Computed values

According to RPBE//r²SCAN+rVV10, the reaction GaCl* + F* + HCl(g) → GaCl2* + HF(g) at a top Ga atom (originally bonded to 5 F) on amorphous GaF3 (1.39 nm² cell) (remark: not checked against measurements; a state may be metastable; one site of one small amorphous model) has a reaction energy of the ligand's uptake of 0.09 eV. At the RPBE//r²SCAN+rVV10 level, the reaction Ni(tfac)* + Cl* + Htfac(g) → Ni(tfac)2* + HCl(g) (tfac = trifluoroacetylacetonate) at a top Ni atom (originally bonded to 5 Cl) on (10$\bar{1}$4) facet of NiCl$_2$ (1.44 nm² cell) (remark: not checked against measurements) shows a reaction energy of the ligand's uptake of 1.01 eV. According to rev-vdW-DF2//r²SCAN+rVV10, the reaction Hf(acac)* + F* + Sn(acac)2(g) → Hf(acac)2* + SnF(acac)(g) at a top Hf atom (originally bonded to already come out onto the surface, 6.3 Å from its site, and has 6 F) on F-terminated m-HfO$_2$($\bar{1}$11) (18.3 F nm⁻²) (in a rebuilt form of the surface, 1.31 nm² cell) (remark: not checked against measurements; the surface has many rebuilt forms, and lower ones may exist; the surface is metastable, as it has a lower form) has a reaction energy of the ligand's uptake of -0.86 eV. At the HSE06-D3(BJ)//r²SCAN+rVV10 level, the reaction Sc(HCOO)2* + F* + HCOOH(g) → Sc(HCOO)3* + HF(g) at a top Sc atom (originally bonded to 5 F) on fivefold site of ScF$_3$(100) (1.62 nm² cell) (remark: not checked against measurements; a state may be metastable) shows a reaction energy of the ligand's uptake of 0.30 eV. At the ωB97M-V//r²SCAN+rVV10 level, the reaction Mg* + PMe3(g) → Mg(PMe3)* at a top Mg atom (originally bonded to 5 Cl) on (10$\bar{1}$4) facet of MgCl$_2$ (1.56 nm² cell) (remark: not checked against measurements) shows a reaction energy of the ligand's uptake of -1.11 eV. According to HSE06-D3(BJ)//r²SCAN+rVV10, the reaction GaCl* + F* + SiCl4(g) → GaCl2* + SiFCl3(g) at a top Ga atom (originally bonded to 3 N and 3 F) on GaN(0001), with three F for every four top Ga atoms (1.40 nm² cell) (remark: not checked against measurements; the polar slab has an unscreened field) has a reaction energy of the ligand's uptake of -0.99 eV. At the RPBE//r²SCAN+rVV10 level, the reaction Y* + TMEDA(g) → Y(TMEDA)* (TMEDA = tetramethylethylenediamine) at a top Y atom (originally bonded to 8 F) on (010) facet of YF$_3$ (1.66 nm² cell) (remark: not checked against measurements) shows a reaction energy of the ligand's uptake of 0.48 eV. According to RPBE//r²SCAN+rVV10, the reaction Zr* + F* + HI(g) → ZrI* + HF(g) at a top Zr atom (originally bonded to 6 F) on ZrF$_4$(100) in the β phase (1.54 nm² cell) (remark: not checked against measurements) has a reaction energy of the ligand's uptake of 0.59 eV. According to ωB97M-V//r²SCAN+rVV10, the reaction AlBr2* + F* + HBr(g) → AlBr3* + HF(g) at a top Al atom (originally bonded to 5 F) on glassy AlF$_3$ (1.39 nm² cell) (remark: not checked against measurements; a state may be metastable; one site of one small amorphous model) has a reaction energy of the ligand's uptake of 1.11 eV. According to r²SCAN+rVV10, the reaction In* + NH3(g) → In(NH3)* at a top In atom (originally bonded to 3 O and 3 F) on F-terminated bixbyite In$_2$O$_3$(111) (3.4 F nm⁻²) (1.78 nm² cell) (remark: not checked against measurements; a state may be metastable) has a reaction energy of the ligand's uptake of -0.86 eV. At the HSE06-D3(BJ)//r²SCAN+rVV10 level, the reaction Co* + THF(g) → Co(THF)* at a top Co atom (originally bonded to 5 Cl) on (10$\bar{1}$4) facet of CoCl$_2$ (1.49 nm² cell) (remark: not checked against measurements) shows a reaction energy of the ligand's uptake of -0.93 eV. According to ωB97M-V//r²SCAN+rVV10, the reaction Ca* + F* + CH3COOH(g) → Ca(CH3COO)* + HF(g) at a top Ca atom (originally bonded to 7 F) on (111) facet of CaF$_2$ (1.52 nm² cell) (remark: not checked against measurements) has a reaction energy of the ligand's uptake of 0.12 eV. According to RPBE//r²SCAN+rVV10, the reaction Ni(acac)* + F* + Sn(acac)2(g) → Ni(acac)2* + SnF(acac)(g) at a top Ni atom (originally bonded to 5 F) on (110) facet of NiF$_2$ (1.20 nm² cell) (remark: not checked against measurements; crowded by its periodic images) has a reaction energy of the ligand's uptake of 1.42 eV. At the r²SCAN+rVV10 level, the reaction AlBr* + F* + HBr(g) → AlBr2* + HF(g) at a top Al atom (originally bonded to 3 O and 3 F) on F-terminated α-Al$_2$O$_3$(0001) (15.3 F/nm²) (1.37 nm² cell) (remark: not checked against measurements; a state may be metastable) shows a reaction energy of the ligand's uptake of 1.80 eV. At the rev-vdW-DF2//r²SCAN+rVV10 level, the reaction Hf(acac)3* + F* + Hacac(g) → Hf(acac)4* + HF(g) at a top Hf atom (originally bonded to 5 F and 1 O) on amorphous HfO$_2$ (6.7 F nm⁻²) (1.19 nm² cell) (remark: not checked against measurements; a state may be metastable; crowded by its periodic images; one patch of a glass that a learned potential made; the surface is metastable, as it has a lower form) shows a reaction energy of the ligand's uptake of 0.37 eV. According to RPBE//r²SCAN+rVV10, the reaction HfCl* + F* + HCl(g) → HfCl2* + HF(g) at a top Hf atom (originally bonded to 6 F) on glassy HfF$_4$ (1.39 nm² cell) (remark: not checked against measurements; one site of one small amorphous model) has a reaction energy of the ligand's uptake of 0.41 eV.